Computed values

a-In–Ga–Zn–O with cation ratio In:Ga:Zn = 10:1:1, metal with a share of the trapped electrons at interstitial H (charge -1; with two electrons trapped on metals); HSE06 on r2SCAN geometries (remark: such values missed their lab check, which had only other elements; a learned potential made the glass; most sites may ionize in a larger cell; some sites aren't minima in HSE06; most sites include a lasting rearrangement of the glass; most sites are probably less stable than at charge +1); mean absolute nuclear quadrupole coupling constant C_Q of indium-115 across 23 sites where that atom is indium 241 MHz; ¹¹⁵In nuclear quadrupole coupling constant C_Q (absolute value, minimum over 23 indium sites) 112 MHz; unsigned quadrupolar coupling C_Q of the ¹¹⁵In nucleus, greatest value among 23 sites where the species is In 406 MHz; standard deviation (1σ) of the magnitude of the ¹¹⁵In quadrupolar coupling constant C_Q over 23 In sites 85 MHz; mean absolute ¹¹⁵In NQCC (C_Q) for the 7 sites with 3 O in the first coordination shell 272 MHz; mean absolute ¹¹⁵In NQCC (C_Q) for the 14 sites with 4 O in the first coordination shell 233 MHz
Ga-doped Si3Ge (P-4m2, 6.25% of Ge sites substituted, 7.5×10²⁰ cm⁻³), ordered alloy, periodic array of neutral dopants, at the undoped r2SCAN lattice, no spin-orbit coupling; LAK on r2SCAN geometries (remark: not checked against measurements); VBM shift upon doping, with host-core alignment 0.114 eV; unfolded weight at the valence band edge Ev 97 %; Ga contribution to the valence band maximum 4.2 %; CBM shift upon doping, with host-core alignment 0.071 eV; spectral weight retained by the conduction band edge 98 %; Ga character of the CBM 1.8 %
vacuum-separated Hf0.5Zr0.5O2 (111) slab containing 8 cation layers and constructed from the monoclinic structure (space group P21/c), Hf and Zr in alternate planes, with 4 H2O taken up on each face per 49 Å² cell; r2SCAN+rVV10 (remark: not checked against measurements; sensitive to the arrangement of H); layer-averaged cation Bader charge (cation layer 1, numbered from the side with the higher vacuum level) 2.67 e; layer-averaged cation Bader charge (cation layer 2, numbered from the side with the higher vacuum level) 2.66 e; layer-averaged cation Bader charge (cation layer 3, numbered from the side with the higher vacuum level) 2.66 e; layer-averaged cation Bader charge (cation layer 4, numbered from the side with the higher vacuum level) 2.66 e; layer-averaged cation Bader charge (cation layer 5, numbered from the side with the higher vacuum level) 2.66 e; layer-averaged cation Bader charge (cation layer 6, numbered from the side with the higher vacuum level) 2.66 e
polar orthorhombic (space group No. 29) ZrO2 co-substituted with Al (6.25% of cation sites) and Sc (6.25% of cation sites) plus compensating O-site vacancies (3.12% of O sites), stress-free, one quasi-random Zr28Al2Sc2O62 cell; r2SCAN+rVV10 (remark: not checked against measurements; a more distorted form of the stress-free polar phase is lower); BH 192 GPa; Hill average of the shear modulus, μH 85 GPa
(0001)-oriented α-Al2O3 with a hydroxylated surface (15.3 bridging OH sites/nm²), band of the symmetric C-H stretch of CH3 bonded to C (2 modes per cell) at the reacting site after the step O-H* + Hf(MeCp)2Me(OMe) → O-Hf(MeCp)2(OMe)* + CH4, 1.4 nm² cell; DFT (PBEsol) (remark: the product may have lower forms); mean length of the bonds involved in the stretch 1.105 Å
a-InGaZnO4 (cooling rate 270 K/ps), In atom (bonded to 5 O and 1 H; to 6 O without the defect; 2.21 Å from the defect) at an O vacancy holding one H (charge -1; as H on metal; the missing O was bonded to 2 In, 1 Ga and 1 Zn; nearest metals Ga at 1.8 Å, Zn at 1.9 Å, In at 2.3 Å, In at 3.5 Å and In at 3.6 Å); LAK on r2SCAN geometries (remark: such values missed their lab check, which had only other elements; a learned potential made the glass; metals trap two of the electrons, and in HSE06 such forms are almost never as stable as charge +1; includes a lasting rearrangement of the glass); ¹¹⁵In NMR quadrupolar coupling parameter C_Q 200 MHz
SiO2 with an amorphous structure, one Ar atom, at one cell's bottleneck, in a ring of 8 Si and 8 O atoms, centred 2.03 Å from the nearest atom of the undisturbed glass, closest contact Ar to O 2.62 Å, at the transition state; r2SCAN+rVV10 (remark: a learned potential made the glass); rigid-host harmonic ω_max of the guest 230 cm^-1; 2nd largest harmonic wavenumber of the guest species with the host immobilized 160 cm^-1
O2 adsorbed at the bare (010) face of β-Ga2O3, coverage 0.73 per nm², intact; r2SCAN+rVV10 (remark: the program warned about an electronic state; the gap nearly closes, so it's sensitive to the cell and method; the surface is metastable, as it has a lower form); change in nonlocal dispersion energy on adsorption -0.12 eV; zero-point vibrational energy difference upon adsorption 0.06 eV; harmonic wavenumber of the highest-frequency adsorbate mode 1207 cm^-1
sinoite (disilicon dinitride oxide), complex of a N vacancy and interstitial H (V(N)–H(i)), charge -2, atom: Si with 1 H at 1.56 Å, 1 O at 1.78 Å, 2 N at 1.93 to 2.01 Å and 2 Si at 2.35 to 2.38 Å, 1.1 Å from the defect; r2SCAN ΔSCF (remark: such values missed their lab check; the frozen core may make Si's shifts 10 to 20% too large); Si 2p core-electron binding energy shift (ΔCEBE) relative to the pristine lattice -3.10 eV; initial-state Si 2p binding-energy shift with respect to the pristine crystal -2.38 eV; screening contribution to the Si 2p binding-energy shift with respect to the pristine crystal -0.72 eV
the reaction SiN(CH3)2* + H* → HN(CH3)2* + Si* on Ni/Si-terminated NiSi(111); rev-vdW-DF2 (remark: this method missed its lab check; the saddle is only one stage's, and another may be higher; a much lower path may exist; DFT didn't follow the whole path); transition-state energy relative to the separately adsorbed reactants 1.85 eV
(10-10)-oriented 180° domain wall in Al0.750Ga0.250N with the wurtzite structure, the zigzag inversion boundary IDB*, one random arrangement of 216 sites; r2SCAN on r2SCAN+rVV10 geometries (remark: not checked against measurements); wall energy 269 mJ/m²; mean barrier for sideways motion of the flat domain wall by one step 563 mJ/m²
dipolar dissociation (DD) channel e⁻ + BHI → H⁻ + [BI]⁺ + e⁻ (gas phase); CCSD(T)//ωB97X-D3(BJ) (remark: not checked against measurements); reaction threshold energy from thermochemistry at 0 K 11.34 eV
gaseous SiF3I, name: trifluoroiodosilane; ωB97X-D3(BJ); distance between the central Si atom and a coordinating F atom 1.575 Å; silicon–iodine distance 2.369 Å; angle F-Si-F 108 deg; F–Si–I interatomic angle 111 deg
a free-standing (100) film of 6 cation layers cut from polar orthorhombic (Pca21) HfO2, polar axis c, with 1 HF taken up on each face per 25 Å² cell; one-shot HSE06 on r2SCAN+rVV10 orbitals and geometries (remark: not checked against measurements; sensitive to the arrangement of H); ionisation energy change ΔIE from the bare film (bulk band-edge reference, two-face average) 0.03 eV
reaction [Zr(OH)4(H2O)2] + Br⁻ + H⁺ ⇌ [ZrBr(OH)3(H2O)2] + H2O in aqueous solution; ωB97M-V/SMD//B3LYP-D4 with no outer waters and a literature proton hydration energy (remark: not checked against measurements, and ωB97M-V/SMD's mean absolute error on binding constants is 8.1 log units); logarithmic equilibrium constant log K at 25 °C 5.8; standard Gibbs free energy of reaction at 25 °C -33.2 kJ mol⁻¹
amorphous In-Ga-Zn oxide (In:Ga:Zn = 3:2:1), O atom (bonded to 2 In and 1 Ga at 1.81 to 2.28 Å), defect-free, quenched sample 2; HSE06 on r2SCAN geometries (remark: such values missed their lab check; a learned potential made the glass); ¹⁷O quadrupolar coupling constant C_Q 5.29 MHz